Calculated properties

At the HSEsol level, NbCoP in Pnma shows a N(E) within ~0.4 eV of E_F of 0.495 states/eV per atom.
At the TPSS level, IrSn2 in Fm-3m shows a N(E) within ~0.4 eV of E_F of 0.435 states/eV per atom.
At the r2SCAN+rVV10 level, a Mo_Ge center in L12 Fe3Ge (1 in 8) (remark: doubtful) shows a N(E) within ~0.4 eV of E_F of 0.585 states/eV per atom, a spin polarization near the Fermi level of -14.47 % and a maximum site-projected spin moment of 2.708 μB.
According to HSE, Ba2IrO4 in I4/mmm has a N(E) within ~0.4 eV of E_F of 0.369 states/eV per atom.
According to DFT-LDA, Sn6Ge5Si in P3m1 has a N(E) within ~0.4 eV of E_F of 0.174 states/eV per atom.
According to HISS, a Cd_Zn center (site 2 of 5) in Ag3CuZn12 in P4/mmm (8.33% Cd) has a N(E) within ~0.4 eV of E_F of 0.222 states/eV per atom.
According to GGA-PBEsol, a Sb_Sn center in D019 Ni3Sn (1 in 6) has a N(E) within ~0.4 eV of E_F of 0.806 states/eV per atom.
According to r²SCAN, a neutral Ga-on-Sc antisite in ScAuGa in P63/mmc (36-atom cell) has a N(E) within ~0.4 eV of E_F of 0.479 states/eV per atom.